Simulation summary

CoPtAl₂ [#10] ([100], [010] shear strain component = +0.75%) was studied in DFT (PBEsol), where its theoretical E_gap equals 0.00 eV.
AlB₅N₆ [#6] was studied in HSEsol, where its theoretical smallest valence-to-conduction band gap at the same k-point equals 3.860 eV.
Within DFT (PBE), Pb2SrF6 [I4/mmm] is found to have an E_form of -2.74 eV/atom.
YNbO4 [P2/c] was studied in DFT (PBE) (remark: doubtful: it includes the strain energy of another functional's geometry), where its E_form equals -3.09 eV/atom.